Task: estimate the DFT-r2SCAN result for the As_Si defect in α-quartz SiO2 (P3221) (total spin moment of 0 μB in the +1 charge state and 1 μB in the 0 charge state) (remark: one charge is never the lowest (negative U); such barriers missed their lab check, and real ones can be far lower).
Answer: classical capture barrier from the configuration-coordinate curves (hole capture at charge 0) 0.12 eV and Marcus capture barrier (hole capture at charge 0) 0.09 eV

Q: What does DD-r2SCAN give for substitutional vanadium on the Ga site in gallium arsenide (GaAs) (total spin moment of 2 μB in the 0 charge state and 3 μB in the -1 charge state) (remark: such barriers missed their lab check, and real ones can be far lower)?
A: The classical capture barrier from the configuration-coordinate curves (electron capture at charge 0) is 0.00 eV, the Marcus capture barrier (electron capture at charge 0) is 0.00 eV and the Marcus capture barrier (hole capture at charge -1) is 1.70 eV.

Q: What does DFT-r2SCAN give for interstitial C in monoclinic HfO2 (P21/c) (net spin 0 μB at charge 0 and 1 μB at charge -1, in a metastable form at charge 0) (remark: one charge is never the lowest (negative U); from an extrapolated curve; such barriers missed their lab check, and real ones can be far lower)?
A: The classical capture barrier from the configuration-coordinate curves (electron capture at charge 0) is 0.01 eV.

Q: What does DFT-HSE06 give for the Sb_N defect in gallium nitride (GaN) (total spin moment of 2 μB in the +2 charge state and 1 μB in the +1 charge state) (remark: the spin is unsure; from an extrapolated curve; such barriers missed their lab check, and real ones can be far lower)?
A: The classical capture barrier from the configuration-coordinate curves (electron capture at charge +2) is 1.98 eV and the classical capture barrier from the configuration-coordinate curves (hole capture at charge +1) is 0.00 eV.

Task: estimate the DFT-HSE06 result for the Pt_Ga defect in indium gallium zinc oxide (InGaZnO4) (P2/m) (ordered cations, spin moment of 1 μB in the 0 charge state and 0 μB in the -1 charge state) (remark: such barriers missed their lab check, and real ones can be far lower).
Answer: classical capture barrier from the configuration-coordinate curves (electron capture at charge 0) 0.08 eV, Marcus capture barrier (electron capture at charge 0) 0.08 eV and Marcus capture barrier (hole capture at charge -1) 0.31 eV

Task: estimate the DD-r2SCAN result for the Mn_Zn defect in zinc oxide (ZnO) (total spin moment of 4 μB in the +1 charge state and 5 μB in the 0 charge state) (remark: the carrier changes its orbital on the way; from an extrapolated curve; such barriers missed their lab check, and real ones can be far lower).
Answer: classical capture barrier from the configuration-coordinate curves (hole capture at charge 0) 0.01 eV

Q: What does DFT-r2SCAN give for the Be_C defect in 4H-SiC (C site with quasi-cubic stacking, spin magnetic moments of 0 μB in the +2 charge state and 1 μB in the +1 charge state, with the +1 state in a metastable atomic configuration) (remark: it has rearranged away from the named sites; one charge is never the lowest (negative U); such barriers missed their lab check, and real ones can be far lower)?
A: The classical capture barrier from the configuration-coordinate curves (electron capture at charge +2) is 1.01 eV, the Marcus capture barrier (electron capture at charge +2) is 0.62 eV, the classical capture barrier from the configuration-coordinate curves (hole capture at charge +1) is 0.15 eV and the Marcus capture barrier (hole capture at charge +1) is 0.14 eV.

Q: What does DFT-HSE06 give for the Fe_i defect in Si (total spin moment of 3 μB in the +1 charge state and 2 μB in the 0 charge state) (remark: this level is far from its measurements; such barriers missed their lab check, and real ones can be far lower)?
A: The classical capture barrier from the configuration-coordinate curves (electron capture at charge +1) is 0.25 eV, the Marcus capture barrier (electron capture at charge +1) is 0.21 eV and the Marcus capture barrier (hole capture at charge 0) is 1.02 eV.

Q: What does HISS give for the Rh_i defect in alpha-Al2O3 (R-3c) (total spin moment of 1 μB in the +2 charge state and 2 μB in the +1 charge state) (remark: the carrier changes its orbital on the way; such barriers missed their lab check, and real ones can be far lower)?
A: The classical capture barrier from the configuration-coordinate curves (electron capture at charge +2) is 1.28 eV, the Marcus capture barrier (electron capture at charge +2) is 1.44 eV and the Marcus capture barrier (hole capture at charge +1) is 1.16 eV.

Q: What does HISS give for the H_i defect in β-Si3N4 (spin magnetic moments of 0 and 1 μB in charge states +1 and 0, respectively, metastable in charge state 0) (remark: one charge is never the lowest (negative U); from an extrapolated curve; such barriers missed their lab check, and real ones can be far lower)?
A: The classical capture barrier from the configuration-coordinate curves (electron capture at charge +1) is 0.06 eV and the Marcus capture barrier (electron capture at charge +1) is 0.12 eV.

Q: What does DFT-HSE06 give for the V_Zr defect in monoclinic ZrO2 (spin magnetic moments of 1 and 0 μB in charge states -1 and -2, respectively, metastable in charge state -1) (remark: one charge is never the lowest (negative U); such barriers missed their lab check, and real ones can be far lower)?
A: The classical capture barrier from the configuration-coordinate curves (electron capture at charge -1) is 0.74 eV and the Marcus capture barrier (electron capture at charge -1) is 0.43 eV.

Task: estimate the HISS result for the V_Hf defect in HfSiO4 (I41/amd) (total spin moment of 1 μB in the -1 charge state and 0 μB in the -2 charge state) (remark: one charge is never the lowest (negative U); from an extrapolated curve; such barriers missed their lab check, and real ones can be far lower).
Answer: classical capture barrier from the configuration-coordinate curves (hole capture at charge -2) 0.10 eV